Computed values

According to Stillinger-Weber (force field), wurtzite zinc sulfide (under biaxial strain of +3% in the (0001) plane, other dimensions fixed) has a strain energy per atom of 17.09 meV/atom and an average in-plane stress (tensile positive) of 4.563 GPa. According to PET-OMAD-S (machine-learned potential), C15 TaV2 (under biaxial strain of +3% in the (001) plane, other dimensions fixed) has a strain energy per atom of 29.73 meV/atom and an average in-plane stress (tensile positive) of 10.48 GPa. According to AIREBO (force field), carbon (Fd-3m) ((001) in-plane biaxial strain of +1%) has a strain energy per atom of 4.117 meV/atom and an average in-plane stress (tensile positive) of 11.43 GPa. At the GFN1-xTB (tight binding) level, cooperite (platinum(II) sulfide) (uniaxial strain ε = +0.5% along [001]) (remark: doubtful: it relaxed to a cell whose proportions differ from the given one's by over 8%) shows a strain energy per atom of 0.128 meV/atom and an applied uniaxial stress (σ > 0 for tension) of 0.428 GPa.